{"compound": "the aqueous cleavage of the Ge-O bond of GeCl(OH)2-OGeH3 (a cluster model of GeO2) by HF", "system": "3 further explicit waters, etchant at 1 mol/L, associative path", "method": "ωB97M-V/SMD//B3LYP-D4", "remark": "this method missed its lab check", "electronic energy of the product complex relative to the isolated reactants [kJ mol⁻¹]": -52.9}
{"compound": "the aqueous cleavage of the Si-O bond of Si(OSiH3)3-OH (a cluster model of SiO2) by HF with H3O⁺", "system": "3 further explicit waters, etchant at 1 mol/L, its parts already together, associative path", "method": "ωB97M-V/SMD//B3LYP-D4", "remark": "this method missed its lab check", "electronic energy of the product complex relative to the isolated reactants [kJ mol⁻¹]": -69.5}